B4 zinc(II) oxide, chlorine–sulfur defect pair (Cl_O–S_O) by HSE06 hybrid DFT -> complex binding energy (isolated defects minus complex) for Cl_O• + S_O× -> (Cl_O–S_O)• -0.04 eV
cubic scandium(III) oxide (space group No. 206), zirconium–zirconium defect pair (Zr_Sc–Zr_Sc) by PBE0 -> complex binding energy (isolated defects minus complex) for Zr_Sc• + Zr_Sc• -> (Zr_Sc–Zr_Sc)•• -0.27 eV, complex binding energy (isolated defects minus complex) for Zr_Sc′ + Zr_Sc• -> (Zr_Sc–Zr_Sc)× 0.69 eV, complex binding energy (isolated defects minus complex) for Zr_Sc′ + Zr_Sc× -> (Zr_Sc–Zr_Sc)′ 0.41 eV, complex binding energy (isolated defects minus complex) for Zr_Sc′ + Zr_Sc′ -> (Zr_Sc–Zr_Sc)′′ -0.01 eV
beta-silicon nitride, phosphorus–oxygen defect pair (P_Si–Oᵢ) by HSE06 hybrid DFT (remark: the host may rearrange around O_i(-2)) -> complex binding energy (isolated defects minus complex) for P_Si• + Oᵢ′′ -> (P_Si–Oᵢ)′ 1.90 eV
monoclinic hafnium dioxide (space group No. 14), nitrogen–copper defect pair (N_O–Cuᵢ) by r2SCAN meta-GGA -> complex binding energy (isolated defects minus complex) for N_O•• + Cuᵢ•• -> (N_O–Cuᵢ)•••• -0.34 eV, complex binding energy (isolated defects minus complex) for N_O× + Cuᵢ•• -> (N_O–Cuᵢ)•• 0.98 eV, complex binding energy (isolated defects minus complex) for N_O′ + Cuᵢ•• -> (N_O–Cuᵢ)• 0.68 eV, complex binding energy (isolated defects minus complex) for N_O′ + Cuᵢ• -> (N_O–Cuᵢ)× 0.84 eV
ordered Hf₀.₅Zr₀.₅O₂ (space group No. 7), lanthanum–scandium defect pair (La_Hf–Sc_Hf), alloy with ordered site occupancy by PBE0 -> complex binding energy (isolated defects minus complex) for La_Hf′ + Sc_Hf′ -> (La_Hf–Sc_Hf)′′ -0.09 eV
α-quartz silicon dioxide (space group No. 154), carbon–sulfur defect pair (C_Si–S_O) by HSE06 hybrid DFT (remark: C_Si–S_O can rearrange into a lower defect) -> complex binding energy (isolated defects minus complex) for Fermi energy at mid-gap 0.91 eV, complex binding energy (isolated defects minus complex) for neutral pair from neutral constituents 0.91 eV
beta-gallia (space group No. 12), carbon–sulfur defect pair (C_O–S_O) by r2SCAN meta-GGA (remark: the host may rearrange around C_O(+2)) -> complex binding energy (isolated defects minus complex) for C_O•• + S_O× -> (C_O–S_O)•• 0.58 eV
θ-Al2O3 (space group C2/m), vacancy of O next to interstitial H by PBE0 (remark: the atom fills the vacancy) -> complex binding energy (isolated defects minus complex) for V_O× + Hᵢ• -> (V_O–Hᵢ)• 2.17 eV
rocksalt magnesia, scandium–vacancy defect pair (Sc_Mg–V_O) by r2SCAN meta-GGA -> complex binding energy (isolated defects minus complex) for Sc_Mg• + V_O•• -> (Sc_Mg–V_O)••• -1.26 eV, complex binding energy (isolated defects minus complex) for Sc_Mg• + V_O• -> (Sc_Mg–V_O)•• -0.62 eV, complex binding energy (isolated defects minus complex) for Sc_Mg• + V_O× -> (Sc_Mg–V_O)• 0.01 eV, complex binding energy (isolated defects minus complex) for Sc_Mg× + V_O× -> (Sc_Mg–V_O)× 0.64 eV
bixbyite indium sesquioxide (space group No. 206), zirconium–vacancy defect pair (Zr_In–V_In) by HSE06 hybrid DFT -> complex binding energy (isolated defects minus complex) for Zr_In• + V_In′′′ -> (Zr_In–V_In)′′ 1.53 eV
4H-SiC (space group P63mc), Ge on Si's site next to vanadium (V, which isn't a vacancy) on Si's site by HSE06 hybrid DFT -> complex binding energy (isolated defects minus complex) for Fermi energy at the valence band edge 0.02 eV, complex binding energy (isolated defects minus complex) for Fermi energy at mid-gap 0.01 eV, complex binding energy (isolated defects minus complex) for Fermi energy at the conduction band edge -0.03 eV, complex binding energy (isolated defects minus complex) for neutral pair from neutral constituents 0.01 eV
diamond cubic Si (space group Fd-3m), Ge on Si's site next to interstitial O by HSE06 hybrid DFT -> complex binding energy (isolated defects minus complex) for Ge_Si× + Oᵢ× -> (Ge_Si–Oᵢ)× 0.00 eV
diamond-cubic Ge (space group Fd-3m), Sb on Ge's site next to interstitial F by r2SCAN meta-GGA -> complex binding energy (isolated defects minus complex) for Sb_Ge• + Fᵢ′ -> (Sb_Ge–Fᵢ)× 0.41 eV
HfSiO4 (space group I41/amd), La on Hf's site next to La on Hf's site by HSE06 hybrid DFT -> complex binding energy (isolated defects minus complex) for Fermi energy at the valence band edge -0.36 eV, complex binding energy (isolated defects minus complex) for Fermi energy at mid-gap -0.27 eV, complex binding energy (isolated defects minus complex) for Fermi energy at the conduction band edge -0.27 eV, complex binding energy (isolated defects minus complex) for neutral pair from neutral constituents 0.00 eV
2H-molybdenum(IV) sulfide, tantalum–vacancy defect pair (Ta_Mo–V_S) by HSE06 hybrid DFT -> complex binding energy (isolated defects minus complex) for Fermi energy at the valence band edge 0.05 eV, complex binding energy (isolated defects minus complex) for Fermi energy at mid-gap 0.05 eV, complex binding energy (isolated defects minus complex) for Fermi energy at the conduction band edge -0.54 eV, complex binding energy (isolated defects minus complex) for neutral pair from neutral constituents 0.05 eV
A-type lanthanum(III) oxide, nitrogen–nitrogen defect pair (N_O–N_O) by r2SCAN meta-GGA (remark: a level of N_O–N_O may be missing) -> complex binding energy (isolated defects minus complex) for N_O′ + N_O′ -> (N_O–N_O)′′ -0.14 eV
monoclinic ZrO2 (space group P21/c), Mg on Zr's site next to Ta on Zr's site by HSE06 hybrid DFT (remark: the host may rearrange around Mg_Zr–Ta_Zr(+2); the host may rearrange around Mg_Zr(+1)) -> complex binding energy (isolated defects minus complex) for Mg_Zr• + Ta_Zr• -> (Mg_Zr–Ta_Zr)•• 0.04 eV
hexagonal gallium(III) nitride, hydrogen–hydrogen defect pair (Hᵢ–Hᵢ) by HSE06 hybrid DFT -> complex binding energy (isolated defects minus complex) for Fermi energy at the valence band edge -0.28 eV, complex binding energy (isolated defects minus complex) for Fermi energy at mid-gap -0.28 eV, complex binding energy (isolated defects minus complex) for Fermi energy at the conduction band edge 1.04 eV, complex binding energy (isolated defects minus complex) for neutral pair from neutral constituents 2.51 eV
rutile GeO2 (space group P42/mnm), N on O's site next to Si on Ge's site by PBE0 -> complex binding energy (isolated defects minus complex) for N_O× + Si_Ge× -> (N_O–Si_Ge)× 0.07 eV, complex binding energy (isolated defects minus complex) for N_O′ + Si_Ge× -> (N_O–Si_Ge)′ -0.13 eV
zinc-blende GaAs (space group F-43m), N on As's site next to Se on As's site by HSE06 hybrid DFT -> complex binding energy (isolated defects minus complex) for N_As× + Se_As• -> (N_As–Se_As)• 0.03 eV
wurtzite aluminum nitride, silicon–zirconium defect pair (Si_Al–Zr_Al) by HSE06 hybrid DFT (remark: the host may rearrange around Si_Al–Zr_Al(-2)) -> complex binding energy (isolated defects minus complex) for Fermi energy at the conduction band edge 1.48 eV
zincblende indium(III) phosphide (space group No. 216), zinc–vacancy defect pair (Zn_In–V_In) by HSE06 hybrid DFT (remark: Zn_In–v_In(0) can rearrange into a lower defect; the host may rearrange around Zn_In–v_In(0); Zn_In–v_In can rearrange into a lower defect; v_In can rearrange into a lower defect) -> complex binding energy (isolated defects minus complex) for Fermi energy at mid-gap 1.27 eV